Simulation summary

harmonic transition-state theory on RPBE//rev-vdW-DF2 predicts that the surface step CHCHCHCHCCH* + O* → CHCHCCHCCH* + OH* on the (100) face of iridium has a lg(k_f/s⁻¹) at 200 °C, site-normalised, unit coverages of -0.6, a lg(k_f/s⁻¹) at 300 °C, site-normalised, unit coverages of 1.8, a lg(k_f/s⁻¹) at 400 °C, site-normalised, unit coverages of 3.5 and a log10 k_b (s⁻¹ per site, unit coverages) at 300 °C of 0.5.
harmonic transition-state theory on optB88-vdW//rev-vdW-DF2 gives the conversion of adsorbed (CH₃)₂NNH₂ to adsorbed CH₃N(CH₂)NH₂ plus adsorbed hydrogen on Ru(0001) covered beforehand by 1.3 DMPD per nm² (1.59 nm² cell, dmpd: 2,4-dimethylpentadienyl) (remark: the same calculation in rev-vdW-DF2 missed its lab check on clean surfaces' barriers; may be too fast, as any rise to the separated fragments isn't counted) a base-10 logarithm of the forward reaction rate constant in s⁻¹ at 200 °C of 5.9, a base-10 logarithm of the forward reaction rate constant in s⁻¹ at 300 °C of 7.0 and a base-10 logarithm of the forward reaction rate constant in s⁻¹ at 400 °C of 7.9.